Simulation summary

wurtzite gallium(III) nitride in #186, iron on the gallium site paired with a vacancy on the gallium sublattice, total spin moment of 2 μB in the 0 charge state and 3 μB in the -1 charge state
functional: HSE
remark: the spin is unsure; may be a broken-symmetry spin state; the carrier changes its orbital on the way; such barriers missed their lab check, and real ones can be far lower
Marcus electron-capture barrier, q = 0: 0.90 eV
Marcus barrier height for hole trapping at the defect with charge -1: 0.49 eV

3C-silicon carbide, gold on the silicon site, total spin moment of 3 μB in the 0 charge state and 2 μB in the -1 charge state
functional: HSE
remark: the spin is unsure; such barriers missed their lab check, and real ones can be far lower
Marcus electron-capture barrier, q = 0: 0.11 eV
ΔEb for hole capture, q = -1 (classical, from potential energy curves along the configuration coordinate): 2.04 eV
Marcus barrier height for hole trapping at the defect with charge -1: 1.96 eV

ordered Hf0.5Zr0.5O2 in #7, vacancy on the oxygen sublattice paired with a vacancy on the oxygen sublattice, first O site with 2 Hf and 1 Zr neighbours (average 2.11 Å), second O site with 2 Hf and 2 Zr neighbours (average 2.19 Å), total moment 0 μB in the +2 charge state and 1 μB in the +1 state
functional: HSE
remark: such barriers missed their lab check, and real ones can be far lower
Marcus electron-capture barrier, q = +2: 0.07 eV

m-zirconium oxide, nitrogen at an interstitial site, total spin moment of 0 μB in the -1 charge state and 1 μB in the -2 charge state
functional: HSE
remark: a lower electronic state was found; one charge is never the lowest (negative U); one vibration describes it poorly; the host also self-traps holes; from an extrapolated curve; such barriers missed their lab check, and real ones can be far lower
Marcus barrier height for hole trapping at the defect with charge -2: 0.18 eV

wurtzite aluminum nitride in #186, sulfur on the nitrogen site paired with a vacancy on the aluminum sublattice, total magnetic moment 2 μB for q = 0 and 1 μB for q = -1, metastable configuration at q = -1
functional: DD-r2SCAN
remark: such barriers missed their lab check, and real ones can be far lower
Marcus barrier height for hole trapping at the defect with charge -1: 0.95 eV

tetragonal strontium titanium oxide, palladium on the titanium site, total spin moment of 1 μB in the -1 charge state and 2 μB in the -2 charge state
functional: r²SCAN
remark: depends on the cell's size; may include a distortion of the host itself; from an extrapolated curve; such barriers missed their lab check, and real ones can be far lower
Marcus electron-capture barrier, q = -1: 0.06 eV
ΔEb for hole capture, q = -2 (classical, from potential energy curves along the configuration coordinate): 0.21 eV
Marcus barrier height for hole trapping at the defect with charge -2: 0.16 eV

diamond cubic silicon in #227, antimony substitutional paired with an antimony substitutional, total spin moment of 0 μB in the +2 charge state and 1 μB in the +1 charge state
functional: DD-r2SCAN
remark: the pair isn't bound at some charges; depends on the cell's size; such barriers missed their lab check, and real ones can be far lower
Marcus electron-capture barrier, q = +2: 1.54 eV

carbon in #227, silver substitutional, total spin moment of 2 μB in the -1 charge state and 1 μB in the -2 charge state
functional: HSE
remark: the spin is unsure; such barriers missed their lab check, and real ones can be far lower
Marcus electron-capture barrier, q = -1: 1.35 eV